Simulation summary

Formula	Symmetry	System	Method	Workfunction [eV]
AuBa2Cu (11-20) surface	R3m	6.8 Å film	PBEsol	2.7
AgPtY	-	(010)-oriented film, about 14 Å thick (on the ordered crystal's own axes), with Lu for the outermost Y	WC	2.5
AsSc5Se4 (100) surface	Immm	5.7 Å film	r2SCAN	3.1
Au2MgScSi2 (11-20) surface	P-6m2	4.2 Å film	r2SCAN	4.3
IrTi4Zr (100) surface	C2/m	4.0 Å film	BEEF-vdW	3.8
Zr2TiCu	-	(110) film, about 11 Å thick, with Au for the outermost Cu	PBEsol	4.0
TiW2 (001) surface	I4/mmm	9.5 Å film	PBEsol	4.2
CN3Nb3W (11-20) surface	P3m1	7.3 Å film	vdW-DF	3.9
Nb5Sn (100) surface	Cmmm	4.6 Å film	EV93	3.9
MoNb3Ru2	-	(010)-oriented film, about 13 Å thick ({110} on the underlying cubic axes), with Rh for the outermost Ru	HSE06	4.5
CaCu2Mg5 (010) surface	Immm	4.1 Å film	r2SCAN	3.2
AlAs5BGa3 (010) surface	Cm	5.8 Å film	PBEsol	5.1